DFT results

GGA-PBEsol gives an As_N center in alpha-GaN (zero net charge) an on-site force constant of As (softest direction) of 20.6 eV/Å², an on-site force constant of As (intermediate direction) of 20.6 eV/Å² and an on-site force constant of As (stiffest direction) of 21.3 eV/Å².
HSE predicts that an As_i center in zinc-blende BP (F-43m, #216) (defect charge of -1) (remark: from a small supercell, whose images affect the defect strongly) has an on-site force constant of As (softest direction) of 9.3 eV/Å², an on-site force constant of As (intermediate direction) of 26.6 eV/Å² and an on-site force constant of As (stiffest direction) of 36.9 eV/Å².
GGA-PBEsol gives an As_O center in cubic MgO (Fm-3m, #225) (defect charge of -1) an on-site force constant of As (in any direction) of 24.2 eV/Å².
GGA-PBEsol predicts that an As_Al center in w-AlN (q = -2, As displaced from the lattice site after relaxation) (remark: from a small supercell, whose images affect the defect strongly) has an on-site force constant of As (softest direction) of 12.1 eV/Å², an on-site force constant of As (intermediate direction) of 12.5 eV/Å² and an on-site force constant of As (stiffest direction) of 13.4 eV/Å².